Simulation summary

When the orthorhombic Ho3AlC3(201) surface (space group Pnma) is calculated with r2SCAN+D4, the surface energy is 1.58 J/m2.
We ran HSE on tetragonal ZrOTe (space group P4/nmm) and found that its calculated least direct gap is 1.60 eV, its calculated band gap with spin-orbit coupling is 1.10 eV, its density is 6.19 g/cm³ and its energy above competing phases is 34 meV/atom.